First-principles data

- (001)-oriented polar orthorhombic Hf0.5Zr0.5O2 (space group Pca2_1) between short-circuited titanium-terminated TiN(111) electrodes, 8 cation planes thick, ordered alloy, rock-salt TiN strained to fit the film, single domain, polarization counted from cubic fluorite, with Ge in place of all the outermost cations at its top interface: PBEsol with a finer k-mesh on r2SCAN+rVV10 geometries (remark: not checked against measurements; an interface reacted) Eup − E_down per unit area -0.87 J m⁻²
- a shorted capacitor of polar (Pca21) Hf0.5Zr0.5O2 (001) between W(110) electrodes, 8 cation planes thick, ordered alloy, bcc W strained to fit the film, abrupt single-domain model, polarization counted from cubic fluorite, with Ru in place of the metal of the electrode's first plane at its top interface: spin-polarized r2SCAN+rVV10 on geometries relaxed without spin (remark: not checked against measurements; an electrode reconstructed) Eup − E_down per unit area -0.57 J m⁻²